Computed values

Crystal, Symmetry, System, Functional, Remark, Result
AlGa3As2P2, Cmm2, -, GGA-PBEsol, without LO-TO splitting, highest optical phonon frequency at Γ 417 cm^-1
CaAgZn2, R-3m, -, GGA-PBEsol, -, DOS near EF (about ±0.2 eV) 0.447 states/eV per atom; mean Fermi speed 7.764 10⁵ m/s; G_VRH 20.94 GPa; Hill Young's modulus EH 54.64 GPa; elastic modulus C11 123.2 GPa; elastic modulus C12 57.17 GPa
Al3AgTi2, R-3m, -, HSE06 hybrid DFT, -, bulk modulus B0 119 GPa
AuPdTi2, Fm-3m, on the lattice of Sc2PdAu, PBEsol+SOC, -, magnetic moment 0.43 Bohr magnetons per atom